Simulation summary

compound	system	theory	remark	result
Ga-site vacancy close to the HfO₂/GaAs(110) interface	7.1 Å into the GaAs from interface 2, the lower (110) face of GaAs against HfO2, at a site bonded to 4 As	r2SCAN	one site in one model; the same calculation in HSE06 missed its lab check	defect transition level (-2/-3) above EV of GaAs 0.50 eV
an As vacancy near the interface of Al2O3 on As-terminated GaAs(001)	6.5 Å into the GaAs from interface 1, the upper As-terminated (001) face of GaAs against Al2O3, at a site bonded to 4 Ga	HSE06	one site in one model; a metastable level; this method missed its lab check	defect transition level (+3/+2) above EV of GaAs 0.09 eV; energy from the +3/+2 defect transition level up to the GaAs CBM 1.16 eV; (+3/+2) charge transition level above the a-Al₂O₃ VBM 4.02 eV; E_CBM(a-Al₂O₃) − ε(+3/+2) 1.41 eV; defect transition level (+1/0) above EV of GaAs 0.75 eV; energy from the +1/0 defect transition level up to the GaAs CBM 0.49 eV